Simulation summary

δ′-NbN, +2% biaxial strain in (0001), no Poisson relaxation by PET-MAD-S 1.6 (machine-learned potential) -> lowest zone-center optical phonon frequency (negative if imaginary) 158.5 cm⁻¹
WTaGe [P3m1] by PBEsol -> lowest zone-center optical phonon frequency (negative if imaginary) 66.21 cm⁻¹